Calculated properties

| compound | system | theory | remark | result |
|---|---|---|---|---|
| an isolated pair of neutral Ga and As atoms | lowest electronic state found, the interaction energy over the bare nuclei's repulsion | scalar-relativistic r²SCAN | not checked against measurements | screening function at an interatomic distance of 0.25 Å 0.176; screening function at an interatomic distance of 0.3 Å 0.139; screening function at an interatomic distance of 0.35 Å 0.107; screening function at an interatomic distance of 0.4 Å 0.0842; screening function at an interatomic distance of 0.45 Å 0.0679; screening function at an interatomic distance of 0.5 Å 0.0550 |
| isolated neutral Rb–Cd atom pair | lowest electronic state found, the interaction energy over the bare nuclei's repulsion | scalar-relativistic r²SCAN | not checked against measurements | screening function at an interatomic distance of 3.5 Å -9.45e-06 |
| isolated neutral Ne–Cd atom pair | lowest electronic state found, the interaction energy over the bare nuclei's repulsion | scalar-relativistic r²SCAN | not checked against measurements | screening function at an interatomic distance of 3 Å 1.92e-05 |
| isolated neutral P–Cu atom pair | lowest electronic state found, the interaction energy over the bare nuclei's repulsion | scalar-relativistic r²SCAN | not checked against measurements | screening function at an interatomic distance of 1.1 Å 0.00608; screening function at an interatomic distance of 1.2 Å 0.00408; screening function at an interatomic distance of 1.3 Å 0.00262; screening function at an interatomic distance of 1.4 Å 0.00154; screening function at an interatomic distance of 1.5 Å 0.000747; screening function at an interatomic distance of 1.6 Å 0.000167 |
| isolated neutral Be–Si atom pair | lowest electronic state found, the interaction energy over the bare nuclei's repulsion | scalar-relativistic r²SCAN | not checked against measurements | screening function at an interatomic distance of 2 Å -0.00446 |
| isolated neutral Au–Bi atom pair | lowest electronic state found, the interaction energy over the bare nuclei's repulsion | scalar-relativistic r²SCAN | not checked against measurements; lacks spin-orbit coupling, which matters here | screening function at an interatomic distance of 1.2 Å 0.00219; screening function at an interatomic distance of 1.3 Å 0.00154; screening function at an interatomic distance of 1.4 Å 0.00107; screening function at an interatomic distance of 1.5 Å 0.000730; screening function at an interatomic distance of 1.6 Å 0.000487; screening function at an interatomic distance of 1.8 Å 0.000192 |
| isolated neutral Se–Br atom pair | lowest electronic state found, the interaction energy over the bare nuclei's repulsion | scalar-relativistic r²SCAN | not checked against measurements | screening function at an interatomic distance of 1.3 Å 0.00304; screening function at an interatomic distance of 1.4 Å 0.00205; screening function at an interatomic distance of 1.5 Å 0.00131; screening function at an interatomic distance of 1.6 Å 0.000773; screening function at an interatomic distance of 1.8 Å 0.000112; screening function at an interatomic distance of 2 Å -0.000205 |
| isolated neutral Zn–Pd atom pair | lowest electronic state found, the interaction energy over the bare nuclei's repulsion | scalar-relativistic r²SCAN | not checked against measurements | screening function at an interatomic distance of 1.3 Å 0.00237; screening function at an interatomic distance of 1.4 Å 0.00155; screening function at an interatomic distance of 1.5 Å 0.000984; screening function at an interatomic distance of 1.6 Å 0.000588; screening function at an interatomic distance of 1.8 Å 0.000127; screening function at an interatomic distance of 2 Å -7.83e-05 |
| isolated neutral Co–Bi atom pair | lowest electronic state found, the interaction energy over the bare nuclei's repulsion | scalar-relativistic r²SCAN | not checked against measurements; r2SCAN's free Co atom has a configuration that isn't the lowest in CCSD(T); lacks spin-orbit coupling, which matters here | screening function at an interatomic distance of 1 Å 0.00604; screening function at an interatomic distance of 1.1 Å 0.00425; screening function at an interatomic distance of 1.2 Å 0.00294; screening function at an interatomic distance of 1.3 Å 0.00204; screening function at an interatomic distance of 1.4 Å 0.00142; screening function at an interatomic distance of 1.5 Å 0.000965 |
| isolated neutral He–Se atom pair | lowest electronic state found, the interaction energy over the bare nuclei's repulsion | scalar-relativistic r²SCAN | not checked against measurements | screening function at an interatomic distance of 0.3 Å 0.174; screening function at an interatomic distance of 0.35 Å 0.142; screening function at an interatomic distance of 0.4 Å 0.118; screening function at an interatomic distance of 0.45 Å 0.0998; screening function at an interatomic distance of 0.5 Å 0.0842; screening function at an interatomic distance of 0.6 Å 0.0587 |
| isolated neutral Nb–I atom pair | lowest electronic state found, the interaction energy over the bare nuclei's repulsion | scalar-relativistic r²SCAN | not checked against measurements | screening function at an interatomic distance of 1.4 Å 0.00254; screening function at an interatomic distance of 1.5 Å 0.00181; screening function at an interatomic distance of 1.6 Å 0.00126; screening function at an interatomic distance of 1.8 Å 0.000538; screening function at an interatomic distance of 2 Å 0.000122; screening function at an interatomic distance of 2.2 Å -0.000108 |
| isolated neutral B–Cs atom pair | lowest electronic state found, the interaction energy over the bare nuclei's repulsion | scalar-relativistic r²SCAN | not checked against measurements | screening function at an interatomic distance of 1.2 Å 0.00914; screening function at an interatomic distance of 1.3 Å 0.00657; screening function at an interatomic distance of 1.4 Å 0.00469; screening function at an interatomic distance of 1.5 Å 0.00332; screening function at an interatomic distance of 1.6 Å 0.00231; screening function at an interatomic distance of 1.8 Å 0.000979 |
| isolated neutral F–Te atom pair | lowest electronic state found, the interaction energy over the bare nuclei's repulsion | scalar-relativistic r²SCAN | not checked against measurements | screening function at an interatomic distance of 0.5 Å 0.0686; screening function at an interatomic distance of 0.6 Å 0.0465; screening function at an interatomic distance of 0.7 Å 0.0326; screening function at an interatomic distance of 0.8 Å 0.0235; screening function at an interatomic distance of 0.9 Å 0.0166; screening function at an interatomic distance of 1 Å 0.0111 |
| isolated neutral Sn–Cs atom pair | lowest electronic state found, the interaction energy over the bare nuclei's repulsion | scalar-relativistic r²SCAN | not checked against measurements | screening function at an interatomic distance of 0.8 Å 0.0157; screening function at an interatomic distance of 0.9 Å 0.0112; screening function at an interatomic distance of 1 Å 0.00803; screening function at an interatomic distance of 1.1 Å 0.00581; screening function at an interatomic distance of 1.2 Å 0.00428; screening function at an interatomic distance of 1.3 Å 0.00321 |
| isolated neutral F–I atom pair | lowest electronic state found, the interaction energy over the bare nuclei's repulsion | scalar-relativistic r²SCAN | not checked against measurements | screening function at an interatomic distance of 1.8 Å -0.000741 |
| isolated neutral Sr–Mo atom pair | lowest electronic state found, the interaction energy over the bare nuclei's repulsion | scalar-relativistic r²SCAN | not checked against measurements | screening function at an interatomic distance of 0.3 Å 0.128; screening function at an interatomic distance of 0.4 Å 0.0810; screening function at an interatomic distance of 0.45 Å 0.0653; screening function at an interatomic distance of 0.5 Å 0.0518; screening function at an interatomic distance of 0.6 Å 0.0342; screening function at an interatomic distance of 0.7 Å 0.0239 |
| isolated neutral Zr–Nb atom pair | lowest electronic state found, the interaction energy over the bare nuclei's repulsion | scalar-relativistic r²SCAN | not checked against measurements; r2SCAN's free Zr atom has a configuration that isn't the lowest in CCSD(T) | screening function at an interatomic distance of 1 Å 0.00807; screening function at an interatomic distance of 1.1 Å 0.00547; screening function at an interatomic distance of 1.2 Å 0.00366; screening function at an interatomic distance of 1.3 Å 0.00238; screening function at an interatomic distance of 1.4 Å 0.00148; screening function at an interatomic distance of 1.5 Å 0.000847 |
| isolated neutral Pt–Bi atom pair | lowest electronic state found, the interaction energy over the bare nuclei's repulsion | scalar-relativistic r²SCAN | not checked against measurements | screening function at an interatomic distance of 0.45 Å 0.0404; screening function at an interatomic distance of 0.5 Å 0.0313; screening function at an interatomic distance of 0.6 Å 0.0198; screening function at an interatomic distance of 0.7 Å 0.0132; screening function at an interatomic distance of 0.8 Å 0.00888; screening function at an interatomic distance of 0.9 Å 0.00611 |
| isolated neutral H–Zr atom pair | lowest electronic state found, the interaction energy over the bare nuclei's repulsion | scalar-relativistic r²SCAN | not checked against measurements | screening function at an interatomic distance of 0.05 Å 0.665; screening function at an interatomic distance of 0.07 Å 0.583; screening function at an interatomic distance of 0.1 Å 0.489; screening function at an interatomic distance of 0.125 Å 0.425; screening function at an interatomic distance of 0.15 Å 0.371; screening function at an interatomic distance of 0.2 Å 0.286 |
| isolated neutral S–Ga atom pair | lowest electronic state found, the interaction energy over the bare nuclei's repulsion | scalar-relativistic r²SCAN | not checked against measurements | screening function at an interatomic distance of 0.5 Å 0.0680; screening function at an interatomic distance of 0.6 Å 0.0453; screening function at an interatomic distance of 0.7 Å 0.0296; screening function at an interatomic distance of 0.8 Å 0.0199; screening function at an interatomic distance of 0.9 Å 0.0139; screening function at an interatomic distance of 1 Å 0.00985 |
| isolated neutral Ni–Zr atom pair | lowest electronic state found, the interaction energy over the bare nuclei's repulsion | scalar-relativistic r²SCAN | not checked against measurements; r2SCAN's free Zr atom has a configuration that isn't the lowest in CCSD(T) | screening function at an interatomic distance of 0.9 Å 0.00965; screening function at an interatomic distance of 1 Å 0.00637; screening function at an interatomic distance of 1.1 Å 0.00419; screening function at an interatomic distance of 1.2 Å 0.00269; screening function at an interatomic distance of 1.3 Å 0.00166; screening function at an interatomic distance of 1.4 Å 0.000959 |
| isolated neutral K–Kr atom pair | lowest electronic state found, the interaction energy over the bare nuclei's repulsion | scalar-relativistic r²SCAN | not checked against measurements | screening function at an interatomic distance of 0.6 Å 0.0446; screening function at an interatomic distance of 0.7 Å 0.0326; screening function at an interatomic distance of 0.8 Å 0.0247; screening function at an interatomic distance of 0.9 Å 0.0188; screening function at an interatomic distance of 1 Å 0.0141; screening function at an interatomic distance of 1.1 Å 0.0107 |
| isolated neutral H–P atom pair | lowest electronic state found, the interaction energy over the bare nuclei's repulsion | scalar-relativistic r²SCAN | not checked against measurements | screening function at an interatomic distance of 1.2 Å -0.0140 |
| isolated neutral Nb–Os atom pair | lowest electronic state found, the interaction energy over the bare nuclei's repulsion | scalar-relativistic r²SCAN | not checked against measurements; lacks spin-orbit coupling, which matters here | screening function at an interatomic distance of 1.8 Å -0.000145; screening function at an interatomic distance of 2 Å -0.000223 |
| isolated neutral V–Kr atom pair | lowest electronic state found, the interaction energy over the bare nuclei's repulsion | scalar-relativistic r²SCAN | not checked against measurements; r2SCAN's free V atom has a configuration that isn't the lowest in CCSD(T) | screening function at an interatomic distance of 0.9 Å 0.0148; screening function at an interatomic distance of 1 Å 0.0106; screening function at an interatomic distance of 1.1 Å 0.00771; screening function at an interatomic distance of 1.2 Å 0.00567; screening function at an interatomic distance of 1.3 Å 0.00416; screening function at an interatomic distance of 1.4 Å 0.00305 |
| isolated neutral H–Te atom pair | lowest electronic state found, the interaction energy over the bare nuclei's repulsion | scalar-relativistic r²SCAN | not checked against measurements | screening function at an interatomic distance of 0.6 Å 0.0587; screening function at an interatomic distance of 0.7 Å 0.0419; screening function at an interatomic distance of 0.8 Å 0.0291; screening function at an interatomic distance of 0.9 Å 0.0192; screening function at an interatomic distance of 1 Å 0.0115; screening function at an interatomic distance of 1.1 Å 0.00563 |
| isolated neutral Si–Fe atom pair | lowest electronic state found, the interaction energy over the bare nuclei's repulsion | scalar-relativistic r²SCAN | not checked against measurements | screening function at an interatomic distance of 1.8 Å -0.000537; screening function at an interatomic distance of 2 Å -0.000977 |
| an isolated pair of neutral Cr and In atoms | lowest electronic state found, the interaction energy over the bare nuclei's repulsion | scalar-relativistic r²SCAN | not checked against measurements | screening function at an interatomic distance of 2 Å 0.000230; screening function at an interatomic distance of 2.2 Å 3.84e-05; screening function at an interatomic distance of 2.4 Å -6.77e-05; screening function at an interatomic distance of 2.6 Å -0.000138 |
| isolated Y⁰–Y⁰ atom pair | lowest electronic state found, the interaction energy over the bare nuclei's repulsion | scalar-relativistic r²SCAN | not checked against measurements | screening function at an interatomic distance of 2.2 Å 1.79e-05; screening function at an interatomic distance of 2.4 Å -7.18e-05; screening function at an interatomic distance of 2.6 Å -0.000130 |